{"compound": "low-density amorphous InGaZnO4 (5.24 g/cm³)", "system": "In atom (bonded to 4 O; to 5 O without the defect; 3.34 Å from the defect) at interstitial H (charge -1; as a hydroxyl; nearest metals Zn at 2.5 Å, In at 2.7 Å, Zn at 2.7 Å, Ga at 3.0 Å and Zn at 3.2 Å)", "method": "LAK on r²SCAN geometries", "remark": "such values missed their lab check, which had only other elements; a learned potential made the glass; metals trap two of the electrons, and in HSE06 such forms are almost never as stable as charge +1; includes a lasting rearrangement of the glass", "¹¹⁵In quadrupolar coupling constant C_Q [MHz]": 257}